DFT results

With r2SCAN+rVV10, we obtain for rock salt Al0.75Sc0.25N with As on 4.17% of the anion sites (stress-free, Al36Sc12N46As2 SQS supercell, one configuration) an effective coordination number of arsenic of 5.9 and a mean interatomic distance from As to its bonded neighbors of 2.366 Å.
Calculations on rock salt Al0.75Sc0.25N with As on 2.08% of the anion sites (stress-free, Al36Sc12N47As SQS supercell, one configuration) with r2SCAN+rVV10 yield an effective coordination number of arsenic of 5.8 and a mean interatomic distance from As to its bonded neighbors of 2.317 Å.